Calculated properties

* Ca3In2Si3O12 in Ia-3d, La on Ca's site, in the growth that favours it most: r²SCAN with HSE06 band edges (remark: further charges may be stable) energy of formation for net charge +1 with the electron chemical potential at the VBM -3.08 eV, energy of formation for net charge -1 with the electron chemical potential at the VBM 7.86 eV
* SrSnV2O8 in C2/c, Sn vacancy, in the growth that favours it most: r²SCAN with HSE06 band edges (remark: further charges may be stable) energy of formation for net charge +3 with the electron chemical potential at the VBM 4.02 eV, energy of formation for net charge +2 with the electron chemical potential at the VBM 4.34 eV, energy of formation for net charge +1 with the electron chemical potential at the VBM 5.07 eV, energy of formation for net charge 0 with the electron chemical potential at the VBM 6.48 eV, energy of formation for net charge -1 with the electron chemical potential at the VBM 8.39 eV, energy of formation for net charge -2 with the electron chemical potential at the VBM 11.27 eV